Crystal; Symmetry; System; Theory; Remark; Result
Au3Cd4; I4/mmm; -; PBEsol; -; electronic density of states near the Fermi level (within about 0.2 eV) 0.296 states/eV per atom
CdNi2Al; P4/mmm; -; r2SCAN; -; "electronic density of states near the Fermi level (within about 0.2 eV) 0.531 states/eV per atom; Fermi-surface average of vF 5.245 10⁵ m/s"
LiCuAg3Zn4; Imm2; +1.5% biaxial strain in the (010) plane, other dimensions held; r2SCAN; -; "electronic density of states near the Fermi level (within about 0.2 eV) 0.260 states/eV per atom; strain energy 4.215 meV/atom; average of the two in-plane principal stresses (tension taken as positive) 2.969 GPa"
Sr3C; Cmme; on the lattice of Ba3C; r²SCAN+SOC; -; electronic density of states near the Fermi level (within about 0.2 eV) 1.060 states/eV per atom
NiCo3B2; Fmm2; -; r2SCAN; -; "electronic density of states near the Fermi level (within about 0.2 eV) 0.673 states/eV per atom; spin polarization near EF -61.99 %; largest local spin magnetic moment μ_spin 1.381 μ_B"
CoNi4; I4/m; -; r2SCAN; -; "electronic density of states near the Fermi level (within about 0.2 eV) 1.148 states/eV per atom; spin polarization near EF -75.41 %; largest local spin magnetic moment μ_spin 1.998 μ_B"
SrCaP4; C2; at 2 GPa; r2SCAN; doubtful: the k-mesh, or the interpolation on it, may be too coarse; electronic density of states near the Fermi level (within about 0.2 eV) 0.237 states/eV per atom
WCoNi2Ge2; P4mm; on the lattice of WPdNi2Ge2; r2SCAN; -; "electronic density of states near the Fermi level (within about 0.2 eV) 0.469 states/eV per atom; spin polarization near EF -45.22 %; largest local spin magnetic moment μ_spin 1.910 μ_B"